orthorhombic Sr(VO)₂(PO₄)₂ (space group Fdd2, no. 43) was studied in r2SCAN+U, where its K/G equals 1.76, its P-wave velocity VP equals 7.22 km s⁻¹, its transverse wave speed cT equals 4.11 km s⁻¹, its average elastic wave velocity vm equals 4.57 km s⁻¹, its Debye characteristic temperature equals 602 K and its κL,min equals 1.7 W m-1 K-1. tetragonal MgNiAu₂ (space group P4/mmm, no. 123) was studied in DFT (r2SCAN) (remark: metallic, and in good metals electrons carry most of the heat), where its K/G equals 2.81, its P-wave velocity VP equals 3.94 km s⁻¹, its transverse wave speed cT equals 1.94 km s⁻¹, its average elastic wave velocity vm equals 2.18 km s⁻¹, its Debye characteristic temperature equals 261 K and its κL,min equals 0.71 W m-1 K-1. Within r2SCAN+U, NiCrF6 (space group R-3) is found to have a K/G of 0.97, a P-wave velocity VP of 4.68 km s⁻¹, a transverse wave speed cT of 3.09 km s⁻¹, an average elastic wave velocity vm of 3.38 km s⁻¹, a Debye characteristic temperature of 443 K and a κL,min of 1.2 W m-1 K-1. tetragonal YNi₂Al₂ (space group I4/mmm, no. 139) was studied in DFT (r2SCAN) (remark: metallic, and in good metals electrons carry most of the heat), where its K/G equals 2.97, its P-wave velocity VP equals 5.66 km s⁻¹, its transverse wave speed cT equals 2.73 km s⁻¹, its average elastic wave velocity vm equals 3.06 km s⁻¹, its Debye characteristic temperature equals 361 K and its κL,min equals 0.97 W m-1 K-1. Within r2SCAN+rVV10, CuPt-ordered In₂AsP is found to have a K/G of 2.09, a P-wave velocity VP of 4.53 km s⁻¹, a transverse wave speed cT of 2.44 km s⁻¹, an average elastic wave velocity vm of 2.73 km s⁻¹, a Debye characteristic temperature of 272 K and a κL,min of 0.59 W m-1 K-1. Within DFT (r2SCAN), orthorhombic Ag₃Ga (space group Imm2, no. 44) (remark: metallic, and in good metals electrons carry most of the heat) is found to have a K/G of 3.82, a P-wave velocity VP of 3.70 km s⁻¹, a transverse wave speed cT of 1.63 km s⁻¹, an average elastic wave velocity vm of 1.84 km s⁻¹, a Debye characteristic temperature of 214 K and a κL,min of 0.59 W m-1 K-1. Within DFT (r2SCAN), orthorhombic CaPdGa₂ (space group Cmcm, no. 63) (remark: metallic, and in good metals electrons carry most of the heat) is found to have a K/G of 2.29, a P-wave velocity VP of 4.14 km s⁻¹, a transverse wave speed cT of 2.18 km s⁻¹, an average elastic wave velocity vm of 2.43 km s⁻¹, a Debye characteristic temperature of 272 K and a κL,min of 0.66 W m-1 K-1. Within DFT (r2SCAN), PrNi2As2 (space group P4/nmm) (remark: metallic, and in good metals electrons carry most of the heat) is found to have a K/G of 2.15, a P-wave velocity VP of 5.05 km s⁻¹, a transverse wave speed cT of 2.70 km s⁻¹, an average elastic wave velocity vm of 3.02 km s⁻¹, a Debye characteristic temperature of 351 K and a κL,min of 0.89 W m-1 K-1. cubic Dy₃InC (space group Pm3̄m, no. 221) was studied in DFT (r2SCAN) (remark: metallic, and in good metals electrons carry most of the heat), where its K/G equals 1.20, its P-wave velocity VP equals 4.54 km s⁻¹, its transverse wave speed cT equals 2.85 km s⁻¹, its average elastic wave velocity vm equals 3.14 km s⁻¹, its Debye characteristic temperature equals 326 K and its κL,min equals 0.69 W m-1 K-1. Within r2SCAN+U, Fe2TiV3(PO4)6 (space group P1) is found to have a K/G of 3.24, a P-wave velocity VP of 7.78 km s⁻¹, a transverse wave speed cT of 3.64 km s⁻¹, an average elastic wave velocity vm of 4.10 km s⁻¹, a Debye characteristic temperature of 531 K and a κL,min of 1.6 W m-1 K-1. Within DFT (r2SCAN), tetragonal MgZr₃Cu₄ (space group I4/mmm, no. 139) (remark: metallic, and in good metals electrons carry most of the heat) is found to have a K/G of 3.77, a P-wave velocity VP of 4.79 km s⁻¹, a transverse wave speed cT of 2.12 km s⁻¹, an average elastic wave velocity vm of 2.39 km s⁻¹, a Debye characteristic temperature of 279 K and a κL,min of 0.77 W m-1 K-1. Sr2CuO2F2 (space group I4/mmm) was studied in DFT (r2SCAN), where its K/G equals 2.61, its P-wave velocity VP equals 5.40 km s⁻¹, its transverse wave speed cT equals 2.72 km s⁻¹, its average elastic wave velocity vm equals 3.05 km s⁻¹, its Debye characteristic temperature equals 376 K and its κL,min equals 1.0 W m-1 K-1. Within DFT (r2SCAN), tetragonal Sc₃MgAl₁₂ (space group P4/mmm, no. 123) (remark: metallic, and in good metals electrons carry most of the heat) is found to have a K/G of 1.38, a P-wave velocity VP of 7.73 km s⁻¹, a transverse wave speed cT of 4.69 km s⁻¹, an average elastic wave velocity vm of 5.19 km s⁻¹, a Debye characteristic temperature of 599 K and a κL,min of 1.4 W m-1 K-1. Within DFT (r2SCAN), orthorhombic Zr₃Zn₃Ga (space group Imm2, no. 44) (remark: metallic, and in good metals electrons carry most of the heat) is found to have a K/G of 1.64, a P-wave velocity VP of 5.41 km s⁻¹, a transverse wave speed cT of 3.14 km s⁻¹, an average elastic wave velocity vm of 3.48 km s⁻¹, a Debye characteristic temperature of 395 K and a κL,min of 0.94 W m-1 K-1. PdRhTiSe4 (space group Cm) was studied in DFT (r2SCAN) (remark: metallic, and in good metals electrons carry most of the heat), where its K/G equals 4.85, its P-wave velocity VP equals 3.90 km s⁻¹, its transverse wave speed cT equals 1.57 km s⁻¹, its average elastic wave velocity vm equals 1.77 km s⁻¹, its Debye characteristic temperature equals 197 K and its κL,min equals 0.54 W m-1 K-1. Within DFT (r2SCAN), orthorhombic Ag₃PS₄ (space group Pmn2₁, no. 31) is found to have a K/G of 3.78, a P-wave velocity VP of 3.53 km s⁻¹, a transverse wave speed cT of 1.56 km s⁻¹, an average elastic wave velocity vm of 1.76 km s⁻¹, a Debye characteristic temperature of 189 K and a κL,min of 0.48 W m-1 K-1. BaSrVS4 (space group P21/m) was studied in r2SCAN+rVV10, where its K/G equals 2.36, its P-wave velocity VP equals 3.96 km s⁻¹, its transverse wave speed cT equals 2.06 km s⁻¹, its average elastic wave velocity vm equals 2.31 km s⁻¹, its Debye characteristic temperature equals 232 K and its κL,min equals 0.51 W m-1 K-1. Within r2SCAN+U, hexagonal CuCrO₂ (space group P6₃/mmc, no. 194) is found to have a K/G of 2.85, a P-wave velocity VP of 6.73 km s⁻¹, a transverse wave speed cT of 3.29 km s⁻¹, an average elastic wave velocity vm of 3.70 km s⁻¹, a Debye characteristic temperature of 496 K and a κL,min of 1.5 W m-1 K-1. tetragonal HfMoAg (space group P4/nmm, no. 129) was studied in DFT (r2SCAN) (remark: metallic, and in good metals electrons carry most of the heat), where its K/G equals 2.32, its P-wave velocity VP equals 4.64 km s⁻¹, its transverse wave speed cT equals 2.43 km s⁻¹, its average elastic wave velocity vm equals 2.72 km s⁻¹, its Debye characteristic temperature equals 310 K and its κL,min equals 0.77 W m-1 K-1. Ti8GeSb2 (space group C2/m) was studied in DFT (r2SCAN) (remark: metallic, and in good metals electrons carry most of the heat), where its K/G equals 2.06, its P-wave velocity VP equals 5.66 km s⁻¹, its transverse wave speed cT equals 3.07 km s⁻¹, its average elastic wave velocity vm equals 3.43 km s⁻¹, its Debye characteristic temperature equals 394 K and its κL,min equals 0.98 W m-1 K-1. rhombohedral Ba₃W₂O₉ (space group R3̄m, no. 166) was studied in DFT (r2SCAN), where its K/G equals 1.80, its P-wave velocity VP equals 4.97 km s⁻¹, its transverse wave speed cT equals 2.81 km s⁻¹, its average elastic wave velocity vm equals 3.12 km s⁻¹, its Debye characteristic temperature equals 384 K and its κL,min equals 1.0 W m-1 K-1. trigonal Ca₄Cr₇Al₅₁ (space group P3̄m1, no. 164) was studied in DFT (r2SCAN) (remark: metallic, and in good metals electrons carry most of the heat), where its K/G equals 1.42, its P-wave velocity VP equals 7.16 km s⁻¹, its transverse wave speed cT equals 4.32 km s⁻¹, its average elastic wave velocity vm equals 4.78 km s⁻¹, its Debye characteristic temperature equals 557 K and its κL,min equals 1.4 W m-1 K-1. Within DFT (r2SCAN), orthorhombic CaCo₂CP (space group Cmcm, no. 63) (remark: metallic, and in good metals electrons carry most of the heat) is found to have a K/G of 1.65, a P-wave velocity VP of 7.29 km s⁻¹, a transverse wave speed cT of 4.22 km s⁻¹, an average elastic wave velocity vm of 4.68 km s⁻¹, a Debye characteristic temperature of 601 K and a κL,min of 1.6 W m-1 K-1. Within r2SCAN+rVV10, triclinic C₂₄H₂₄O₁₈Yb₂ (space group P1̄, no. 2) is found to have a K/G of 3.17, a P-wave velocity VP of 4.17 km s⁻¹, a transverse wave speed cT of 1.97 km s⁻¹, an average elastic wave velocity vm of 2.21 km s⁻¹, a Debye characteristic temperature of 309 K and a κL,min of 0.99 W m-1 K-1.